Simulation summary

Crystal & Symmetry & Functional & Result & lab value \\
\hline
OsO$_{2}$ & P$\bar{3}$1m & GGA-PBEsol & density ρ 11.88 g cm⁻³; total density of states (TDOS) at E$_{F}$ 0.82 per eV per atom & OsO2 (rutile, P42/mnm): density = 11.4 g/cm³ \\
BaCo2Zn2B & P4/mmm & r²SCAN & density ρ 6.67 g cm⁻³; ΔE vs. competing phases 181 meV per atom; E$_{coh}$ per atom 3.46 eV atom⁻¹; total density of states (TDOS) at E$_{F}$ 0.37 per eV per atom & - \\
Rb$_{2}$MnOF$_{4}$ & P4/mmm & r²SCAN+U & density ρ 3.74 g cm⁻³; ΔE vs. competing phases 22 meV per atom & - \\
rhombohedral Al$_{4}$C$_{3}$ & - & r²SCAN & density ρ 2.98 g cm⁻³; ΔE vs. competing phases -220 meV per atom; E$_{coh}$ per atom 5.54 eV atom⁻¹ & density = 2.95 g/cm³ (D71) \\